Ba2CaO2F2 (No. 139) by r2SCAN -> shear modulus 29.9 GPa, Young's modulus 78.3 GPa, Poisson ratio 0.31, density 4.85 g/cm³, hydrostatic bulk modulus 68.9 GPa, universal anisotropy index 2.5
BaAuIn4 (No. 63) by r2SCAN -> shear modulus 24.0 GPa, Young's modulus 61.8 GPa, Poisson ratio 0.28, density 8.16 g/cm³, hydrostatic bulk modulus 47.4 GPa, universal anisotropy index 0.64
Sr3Ag2Zn2 (C2/m) by r2SCAN -> shear modulus 11.8 GPa, Young's modulus 31.5 GPa, Poisson ratio 0.34, density 4.94 g/cm³, hydrostatic bulk modulus 31.9 GPa, universal anisotropy index 0.29
Pr5Ru19P12 (P-62m) by r2SCAN -> shear modulus 95.7 GPa, Young's modulus 250 GPa, Poisson ratio 0.30, density 9.05 g/cm³, hydrostatic bulk modulus 212 GPa, universal anisotropy index 0.27
PrNiSi2 (No. 63) by r2SCAN -> shear modulus 72.9 GPa, Young's modulus 182 GPa, Poisson ratio 0.25, density 6.08 g/cm³, hydrostatic bulk modulus 120 GPa, universal anisotropy index 0.24
Ag3TaS4 (No. 215) by r2SCAN+rVV10 -> shear modulus 10.6 GPa, Young's modulus 28.1 GPa, Poisson ratio 0.32, density 4.83 g/cm³, hydrostatic bulk modulus 25.9 GPa, universal anisotropy index 2.5
CsRb2Au3Sb2 (R-3m) by r2SCAN+rVV10 -> shear modulus 10.5 GPa, Young's modulus 27.1 GPa, Poisson ratio 0.30, density 7.14 g/cm³, hydrostatic bulk modulus 21.8 GPa, universal anisotropy index 0.84
AgPd(SO4)2 (No. 2) by r2SCAN -> shear modulus 22.9 GPa, Young's modulus 59.2 GPa, Poisson ratio 0.29, density 4.71 g/cm³, hydrostatic bulk modulus 40.5 GPa, universal anisotropy index 1.4
HfAgZn11 (C2/m) by r2SCAN -> shear modulus 57.9 GPa, Young's modulus 148 GPa, Poisson ratio 0.27, density 8.65 g/cm³, hydrostatic bulk modulus 108 GPa, universal anisotropy index 0.26
LaNi3ZnAl (P2/m) by r2SCAN -> shear modulus 47.3 GPa, Young's modulus 125 GPa, Poisson ratio 0.32, density 7.26 g/cm³, hydrostatic bulk modulus 118 GPa, universal anisotropy index 0.40
Ba5LaSi6 (No. 62) by r2SCAN -> shear modulus 22.8 GPa, Young's modulus 56.2 GPa, Poisson ratio 0.23, density 4.31 g/cm³, hydrostatic bulk modulus 34.6 GPa, universal anisotropy index 0.12
stillwellite-type BaBPO5 by r2SCAN -> shear modulus 46.7 GPa, Young's modulus 119 GPa, Poisson ratio 0.28, density 4.18 g/cm³, hydrostatic bulk modulus 87.9 GPa, universal anisotropy index 0.64